First-principles data

Formula  Symmetry  System  Method  Remark  Result  measured
zinc-blende GaSb  F-43m  Ge on Ga's site, charge +1, no free-carrier scattering, 1e20 defects/cm³  HSE06 (partly with r2SCAN force constants) + T-matrix and Boltzmann transport  the same calculation in r2SCAN missed its lab check on dopants that give free carriers; the defect's scattering is probably a little low; the change in the bonds probably reaches beyond the atoms calculated  lattice thermal conductivity at 200 K 61.2 W/(m K); lattice thermal conductivity at 400 K 27.9 W/(m K); lattice thermal conductivity at 600 K 17.3 W/(m K)  -
wurtzite gallium nitride  P63mc, No. 186  gallium monovacancy (V_Ga), charge state -3, free-carrier scattering neglected, defect concentration 1 × 10²⁰ cm⁻³, directionally averaged  HSE06 (partly with r2SCAN force constants) + T-matrix and Boltzmann transport  the same calculation in r2SCAN missed its lab check on dopants that give free carriers; the defect's scattering is probably a little low; a lower structure may have been missed; this charge state may not be the stable one  lattice thermal conductivity at 200 K 130 W/(m K); lattice thermal conductivity at 400 K 73.8 W/(m K); lattice thermal conductivity at 600 K 54.3 W/(m K)  -
zinc-blende aluminum phosphide  F-43m, No. 216  Mg(Al), N_defect = 1e20 cm^-3, charge state -1, free-carrier scattering omitted  HSE06 (partly with r2SCAN force constants) + T-matrix and Boltzmann transport  the same calculation in r2SCAN missed its lab check on dopants that give free carriers; the defect's scattering is probably a little low  lattice thermal conductivity at 200 K 116 W/(m K); lattice thermal conductivity at 400 K 55.7 W/(m K); lattice thermal conductivity at 600 K 36.8 W/(m K)  -
zinc-blende gallium phosphide  -  S(P), N_defect = 1e20 cm^-3, charge state +1, free-carrier scattering omitted  r2SCAN + T-matrix and Boltzmann transport  this method missed its lab check on dopants that give free carriers; the defect's scattering is probably a little low  lattice thermal conductivity at 200 K 125 W/(m K); lattice thermal conductivity at 400 K 59.4 W/(m K); lattice thermal conductivity at 600 K 37.6 W/(m K)  -
indium gallium zinc oxide  R3m, No. 160  Be(Ga), modeled as ordered, 1 x 10^20 defects per cm^3 of charge -1, ignoring phonon scattering by free carriers, mean over all directions  PBEsol (partly with r2SCAN force constants) + T-matrix and Boltzmann transport  the same calculation in r2SCAN missed its lab check on dopants that give free carriers; the defect's scattering is probably a little low; the real, disordered material conducts heat much less well  lattice thermal conductivity at 200 K 32.0 W/(m K); lattice thermal conductivity at 400 K 14.3 W/(m K); lattice thermal conductivity at 600 K 9.24 W/(m K)  -
beta-gallium oxide  C2/m, No. 12  Li(Ga), Ga_tet site, -2 charge state, n_def = 1×10²⁰ cm⁻³, scattering by free carriers not included, isotropic average  PBEsol (partly with r2SCAN force constants) + T-matrix and Boltzmann transport  the same calculation in r2SCAN missed its lab check on dopants that give free carriers; the defect's scattering is probably a little low; the change in the bonds probably reaches beyond the atoms calculated  lattice thermal conductivity at 200 K 23.4 W/(m K); lattice thermal conductivity at 400 K 11.1 W/(m K); lattice thermal conductivity at 600 K 7.40 W/(m K)  -
monoclinic hafnium oxide  P21/c, No. 14  W(Hf), charge state +2, free-carrier scattering neglected, defect concentration 1 × 10²⁰ cm⁻³, directionally averaged  r2SCAN + T-matrix and Boltzmann transport  this method missed its lab check on dopants that give free carriers; the defect's scattering is probably a little low; the change in the bonds probably reaches beyond the atoms calculated; the host's anharmonic force constants fit less well than usual  lattice thermal conductivity at 200 K 18.9 W/(m K); lattice thermal conductivity at 400 K 8.97 W/(m K); lattice thermal conductivity at 600 K 6.09 W/(m K)  -
zinc-blende silicon carbide  -  Rh(C), N_defect = 1e20 cm^-3, charge state +1, free-carrier scattering omitted  PBEsol (partly with r2SCAN force constants) + T-matrix and Boltzmann transport  the same calculation in r2SCAN missed its lab check on dopants that give free carriers; the defect's scattering is probably a little low; may not be converged in the phonon mesh; from a small supercell, whose images affect the defect strongly  lattice thermal conductivity at 200 K 240 W/(m K); lattice thermal conductivity at 400 K 158 W/(m K); lattice thermal conductivity at 600 K 117 W/(m K)  -
rock-salt magnesium oxide  -  -  r2SCAN + Boltzmann transport (3- and 4-phonon and isotope scattering)  not checked against measurements  lattice thermal conductivity at 200 K 88.4 W/(m K); lattice thermal conductivity at 300 K 53.8 W/(m K); lattice thermal conductivity at 400 K 38.4 W/(m K); lattice thermal conductivity at 600 K 23.7 W/(m K)  thermal conductivity = 36 W/(m K) (filler material)
c-indium oxide  -  Si(In), In site with S6 symmetry, charge state +1, free-carrier scattering neglected, defect concentration 1 × 10²⁰ cm⁻³  PBEsol (partly with r2SCAN force constants) + T-matrix and Boltzmann transport  the same calculation in r2SCAN missed its lab check on dopants that give free carriers; the defect's scattering is probably a little low  lattice thermal conductivity at 200 K 19.3 W/(m K); lattice thermal conductivity at 400 K 8.67 W/(m K); lattice thermal conductivity at 600 K 5.85 W/(m K)  -
zinc-blende gallium arsenide  F-43m, No. 216  P(Ga), with 1 × 10²⁰ cm⁻³ of charge-neutral defects  PBEsol (partly with r2SCAN force constants) + T-matrix and Boltzmann transport  the same calculation in r2SCAN missed its lab check; from a small supercell, whose images affect the defect strongly; the force constants are rough  lattice thermal conductivity at 200 K 20.3 W/(m K); lattice thermal conductivity at 400 K 12.2 W/(m K); lattice thermal conductivity at 600 K 8.76 W/(m K)  -
zinc-blende BP  F-43m  W on B's site, charge +1, 2 unpaired electrons, no free-carrier scattering, 1e20 defects/cm³  HSE06 (partly with r2SCAN force constants) + T-matrix and Boltzmann transport  the same calculation in r2SCAN missed its lab check on dopants that give free carriers; leaves out scattering by the defect's spin or reorientation; from a small supercell, whose images affect the defect strongly  lattice thermal conductivity at 200 K 148 W/(m K); lattice thermal conductivity at 400 K 95.4 W/(m K); lattice thermal conductivity at 600 K 75.5 W/(m K)  -
zinc-blende aluminum arsenide  F-43m, No. 216  Si(i), N_defect = 1e20 cm^-3, charge state +2, free-carrier scattering omitted  PBEsol (partly with r2SCAN force constants) + T-matrix and Boltzmann transport  the same calculation in r2SCAN missed its lab check on dopants that give free carriers; the defect's scattering is probably a little low  lattice thermal conductivity at 200 K 37.8 W/(m K); lattice thermal conductivity at 400 K 22.0 W/(m K); lattice thermal conductivity at 600 K 15.9 W/(m K)  -
carbon  Fd-3m, No. 227  Ti(C), with 1 × 10²⁰ cm⁻³ of charge-neutral defects  HSE06 (partly with r2SCAN force constants) + T-matrix and Boltzmann transport  the same calculation in r2SCAN missed its lab check; from a small supercell, whose images affect the defect strongly  lattice thermal conductivity at 200 K 1170 W/(m K); lattice thermal conductivity at 400 K 493 W/(m K); lattice thermal conductivity at 600 K 416 W/(m K)  -
zinc-blende GeSi  F-43m, No. 216  Fe(Ge), ordered cell, neutral defect density 1e20 cm⁻³  r2SCAN + T-matrix and Boltzmann transport  this method missed its lab check; the real, disordered material conducts heat much less well  lattice thermal conductivity at 200 K 119 W/(m K); lattice thermal conductivity at 400 K 67.0 W/(m K); lattice thermal conductivity at 600 K 47.2 W/(m K)  -
wurtzite zinc oxide  P63mc, No. 186  La(Zn), charge state +1, free-carrier scattering neglected, defect concentration 1 × 10²⁰ cm⁻³, directionally averaged  HSE06 (partly with r2SCAN force constants) + T-matrix and Boltzmann transport  the same calculation in r2SCAN missed its lab check on dopants that give free carriers; the defect's scattering is probably a little low  lattice thermal conductivity at 200 K 40.2 W/(m K); lattice thermal conductivity at 400 K 22.0 W/(m K); lattice thermal conductivity at 600 K 15.0 W/(m K)  -